Calculated properties

Within PBEsol on r²SCAN geometries, the intrinsic stacking fault (ISF) on (111) in beryllium telluride (space group F-43m, cubic) is found to have a −eΔφ across the fault, going toward the cation face (φ = electrostatic potential) of -0.046 eV.